Simulation summary

crystal, space group, system, method, remark, result
alpha-quartz SiO2, P3221, "Mg on Si's site next to a vacancy of O, net spin 0 μB at charge 0 and 1 μB at charge -1, in a metastable form at charge 0", DFT-HSE06, "it has rearranged away from the named sites; the carrier changes its orbital on the way; one vibration describes it poorly; such barriers missed their lab check, and real ones can be far lower", "nonradiative electron capture barrier in the Marcus approximation, charge state 0 before capture 0.09 eV; classical hole trapping barrier from configuration-coordinate potential energy curves, defect charge -1 before capture 1.00 eV; Marcus barrier for valence-band hole capture by the -1 charge state 0.23 eV"
beta-Si3N4, P63/m, "B on Si's site next to C on Si's site, net spin 1 μB at charge 0 and 0 μB at charge -1, in a metastable form at charge -1", HISS, "the pair isn't bound at some charges; such barriers missed their lab check, and real ones can be far lower", Marcus barrier for valence-band hole capture by the -1 charge state 0.35 eV
beta-gallium sesquioxide, "C2/m, no. 12", "substitutional lead impurity at the gallium site (PbGa), Ga site with 6 O ligands, mean bond length 2.00 Å, net spin moment 0 μB when the charge is +1 and 1 μB when it is 0", DFT-r2SCAN, "one charge is never the lowest (negative U); the host also self-traps holes; from an extrapolated curve; such barriers missed their lab check, and real ones can be far lower", Marcus barrier for valence-band hole capture by the 0 charge state 0.48 eV
elemental silicon-I, -, "zinc–cobalt defect pair (Zn_Si–Co_i), spin-polarized, total moment 1 μB at charge state 0 and 2 μB at charge state -1", DFT-HSE06, "the spin is unsure; the carrier changes its orbital on the way; such barriers missed their lab check, and real ones can be far lower", "nonradiative electron capture barrier in the Marcus approximation, charge state 0 before capture 0.86 eV; Marcus barrier for valence-band hole capture by the -1 charge state 0.14 eV"
4H-carborundum, "P63mc, no. 186", "hydrogen–oxygen defect pair (H_i–O_i), total magnetic moment 1 μB for q = 0 and 0 μB for q = -1, metastable configuration at q = 0", DFT-r2SCAN, "one charge is never the lowest (negative U); from an extrapolated curve; such barriers missed their lab check, and real ones can be far lower", "nonradiative electron capture barrier in the Marcus approximation, charge state 0 before capture 1.67 eV; classical hole trapping barrier from configuration-coordinate potential energy curves, defect charge -1 before capture 0.00 eV; Marcus barrier for valence-band hole capture by the -1 charge state 0.00 eV"
carbon, "Fd-3m, no. 227", "boron–vacancy pair (BC–VC), spin-polarized, total moment 1 μB at charge state -2 and 0 μB at charge state -3", DFT-r2SCAN, "the pair isn't bound at some charges; an unsure charge correction; one charge would lose its carrier to a band; the carrier changes its orbital on the way; such barriers missed their lab check, and real ones can be far lower", "nonradiative electron capture barrier in the Marcus approximation, charge state -2 before capture 0.23 eV"
HfZrO4, Pc, "interstitial O, net spin 0 μB at charge +2 and 1 μB at charge +1, in a metastable form at charge +1", HISS, "a lower electronic state was found; one charge is never the lowest (negative U); the carrier changes its orbital on the way; such barriers missed their lab check, and real ones can be far lower", "nonradiative electron capture barrier in the Marcus approximation, charge state +2 before capture 0.04 eV"
wurtzite aluminium nitride, -, "substitutional antimony impurity at the nitrogen site (SbN), spin-polarized, total moment 1 μB at charge state +1 and 0 μB at charge state 0", DFT-r2SCAN, "the carrier changes its orbital on the way; such barriers missed their lab check, and real ones can be far lower", Marcus barrier for valence-band hole capture by the 0 charge state 0.24 eV
rutile germanium(IV) oxide, -, "substitutional silver impurity at the germanium site (AgGe), total magnetic moment 0 μB for q = +1 and 1 μB for q = 0, metastable configuration at q = +1", DD-r2SCAN, "such barriers missed their lab check, and real ones can be far lower", "nonradiative electron capture barrier in the Marcus approximation, charge state +1 before capture 2.19 eV; classical hole trapping barrier from configuration-coordinate potential energy curves, defect charge 0 before capture 0.03 eV; Marcus barrier for valence-band hole capture by the 0 charge state 0.02 eV"
alpha-aluminum(III) oxide, "R-3c, no. 167", "tungsten in an interstitial position (W_i), total magnetic moment 1 μB for q = +3 and 2 μB for q = +2, metastable configuration at q = +3", HISS, "one charge is never the lowest (negative U); the same atoms are lower as another defect; such barriers missed their lab check, and real ones can be far lower", Marcus barrier for valence-band hole capture by the +2 charge state 1.42 eV
cubic yttrium sesquioxide, "Ia-3, no. 206", "missing yttrium atom (VY), Y site with 6 O ligands, mean bond length 2.28 Å, net spin moment 1 μB when the charge is 0 and 0 μB when it is -1", DFT-HSE06, "one charge is never the lowest (negative U); the host also self-traps holes; such barriers missed their lab check, and real ones can be far lower", Marcus barrier for valence-band hole capture by the -1 charge state 0.04 eV
bixbyite diindium trioxide, -, "substitutional yttrium impurity at the indium site (YIn), In site with 6 O ligands, mean bond length 2.19 Å, net spin moment 1 μB when the charge is +1 and 0 μB when it is 0", DD-r2SCAN, "from an extrapolated curve; such barriers missed their lab check, and real ones can be far lower", "nonradiative electron capture barrier in the Marcus approximation, charge state +1 before capture 0.61 eV"
wurtzite GaN, P63mc, "Fe on Ga's site next to a vacancy of Ga, net spin 5 μB at charge -1 and 6 μB at charge -2", DFT-HSE06, "may be a broken-symmetry spin state; the spin is unsure; the carrier's state changes on the way, so the curve is extrapolated; such barriers missed their lab check, and real ones can be far lower", "nonradiative electron capture barrier in the Marcus approximation, charge state -1 before capture 0.47 eV"
A-lanthanum sesquioxide, -, "substitutional tin impurity at the lanthanum site (SnLa), total magnetic moment 0 μB for q = +1 and 1 μB for q = 0, metastable configuration at q = 0", DD-r2SCAN, "one charge is never the lowest (negative U); the carrier changes its orbital on the way; one vibration describes it poorly; the host also self-traps holes; from an extrapolated curve; such barriers missed their lab check, and real ones can be far lower", Marcus barrier for valence-band hole capture by the 0 charge state 0.32 eV
c-boron nitride, -, "substitutional nickel impurity at the boron site (NiB), spin-polarized, total moment 2 μB at charge state +1 and 3 μB at charge state 0", DFT-HSE06, "the carrier changes its orbital on the way; such barriers missed their lab check, and real ones can be far lower", Marcus barrier for valence-band hole capture by the 0 charge state 0.02 eV
tetragonal strontium titanium trioxide, "I4/mcm, no. 140", "substitutional rhenium impurity at the titanium site (ReTi), spin-polarized, total moment 0 μB at charge state +3 and 1 μB at charge state +2", DD-r2SCAN, "the carrier changes its orbital on the way; depends on the cell's size; may include a distortion of the host itself; such barriers missed their lab check, and real ones can be far lower", "nonradiative electron capture barrier in the Marcus approximation, charge state +3 before capture 0.10 eV; classical hole trapping barrier from configuration-coordinate potential energy curves, defect charge +2 before capture 0.43 eV; Marcus barrier for valence-band hole capture by the +2 charge state 0.42 eV"